Simulation summary

When ordered HgSe0.2Te0.8 (space group Cm, No. 8) (+1% isotropic strain within the (001) plane) is calculated with DFT-PBEsol, the longest Hg bond length in the first coordination shell is 2.838 Å and the lattice strain Δd/d_0 of the (001) planes is -1.259 %.